formula & symmetry & case & theory & remark & calculated bandgap [eV] \\
\hline
barium carbonate (BaCO$_3$) & R3m, rhombohedral & under biaxial strain of +0.5% in the (0001) plane & HSE06 & - & 6.33 \\
AgAl & Cmcm & on the lattice of AgSn & HISS+SOC & doubtful: it relaxed to a cell whose proportions differ from the given one's by over 8% & 0.00 \\
Bi$_2$CaS$_4$ & R$\bar{3}$m, rhombohedral & - & M05 & - & 2.89 \\
Hf2VCN2 & Cm & - & BLYP & - & 0.00 \\
zircon-type calcium chromate & - & at 5 GPa & LDA & - & 2.21 \\
GaPt$_2$Hf & P6$_3$/mmc, hexagonal & under biaxial strain of +1.5% in the (11$\bar{2}$0) plane & r2SCAN & - & 0.00 \\
In4Ga2N3As3 & P3m1 & - & PBEsol & - & 0.00 \\
WScMg$_2$S$_5$O & P1, triclinic & - & PBEsol & - & 0.00 \\